crystal & space group & functional & result \\
\hline
BaLaAl₂Ge₂ & P3̄m1, #164 & r2SCAN & principal EFG component V_zz at the Ge site -1.40 ×10²¹ V/m²; asymmetry parameter of the electric field gradient at Ge 0.00; magnitude of C_Q(Ge) 6.62 MHz; highest zero-field quadrupole resonance frequency of the Ge nuclei 1.10 MHz \\
KMnVS₃ & Cmcm, #63 & r2SCAN & electron band mass 0.91 m_e \\
AgUBr₅ & C2/c, #15 & r²SCAN+rVV10 & saturation magnetic polarisation J_s 0.10 T \\
Cs₅P₂I & I4/mcm, #140 & r²SCAN+rVV10 shifted to the HSE06 gap & computed excess of the optical onset over the energy gap 0.33 eV; direct absorption onset at α = 10 μm⁻¹ 1.50 eV; direct contribution to the absorption coefficient at 589 nm 6.4 per μm; η_max of an ideal 0.5 μm thick solar cell (direct transitions only) 20.0 % \\
CuCr2Se4 & Fd-3m & r2SCAN & asymmetry parameter of the electric field gradient at Se 0.00 \\
CaMn2AsN & Cmcm & r2SCAN & principal EFG component V_zz at the N site -1.62 ×10²¹ V/m²; asymmetry parameter of the electric field gradient at N 0.54; magnitude of C_Q(N) 0.800 MHz; highest zero-field quadrupole resonance frequency of the N nuclei 0.708 MHz \\
ordered Hf₀.₅Ti₀.₅Mn & P4/mmm, #123 & r2SCAN & elastic stiffness constant C11 113 GPa; elastic stiffness constant C12 41.1 GPa; elastic stiffness constant C13 69.3 GPa; elastic stiffness constant C33 121 GPa; elastic stiffness constant C44 51.9 GPa; elastic stiffness constant C66 52.9 GPa \\
Ba₂Pt₃CuGa₄ & P4̄m2, #115 & r2SCAN & spectral width of the hyperbolic regime 0.00 eV; average interband ε₂ between 800 and 2500 nm 38 \\
Hf₃NiPd₃As₄ & Pm, #6 & r2SCAN & elastic stiffness constant C46 -3.8 GPa \\
FrRbAt2 & R-3m & r²SCAN+rVV10 & closest Rb–At contact distance 3.76 Å; closest Fr–At contact distance 3.97 Å \\
Ag₃Sc₃SnSe₈ & R3̄m, #166 & r2SCAN & principal EFG component V_zz at the Sn site -2.91 ×10²¹ V/m²; asymmetry parameter of the electric field gradient at Sn 0.00 \\
Rb₂ReCl₄F₂ & C2/m, #12 & r²SCAN+rVV10 & total magnetic moment per atom 0.0 Bohr magnetons per atom \\
Mg₃MoN₄ & Pmn2₁, #31 & HSE06 & computed energy band gap 4.3 eV \\
KLuMo2O8 & P-3m1 & r2SCAN & in-plane (ab) hole effective mass 6.0 m_e; c-axis hole effective mass 16 m_e \\
SrZn & P63/mmc & r²SCAN+rVV10 & bare intraband plasma frequency ħω_p 3.44 eV; smallest principal Drude plasma energy ħω_p 3.20 eV; lowest plasmon excitation energy 4.75 eV; energy width of the transparent range above the plasmon 0.00 eV; localized surface plasmon resonance quality factor −ε_1/ε_2 at 633 nm 1.4; α_s (opaque sample) 31 % \\
In₃Ga₂Bi₄ & C2/m, #12 & r²SCAN+rVV10 & crystal density 8.70 g/cc \\